Computed values

| formula | symmetry | system | method | calculated smallest direct gap [eV] |
|---|---|---|---|---|
| MoSSe | Pmmn, no. 59 | two-dimensional structure, thickness of 4 layers | HSE06+D3 | 1.916 |
| Na2CdSiSe4(1 0 0) surface | I-4, no. 82 | 6.7 Å thick film | HSE06 | 2.950 |